Formula	Space group	Method	Volume by the RPA [Å³ per atom]
Ba2ZrSnO6	Fm-3m, no. 225	the RPA on the volume (on PBEsol's orbitals)	14.38
tetralithium orthosilicate	Cmcm, no. 63	the RPA on the volume (on PBEsol's orbitals)	9.00
NH4IO3	R3m	the RPA on the volume (on PBE's orbitals)	10.68
LiLaTe2	R-3m, no. 166	the RPA on the volume (on PBEsol's orbitals)	30.92